Within DFT (PBEsol), ilmenite-type MgSnO3 (R-3) (at 2.5 GPa) is found to have a mean atomic volume of 11.2 Å3/atom.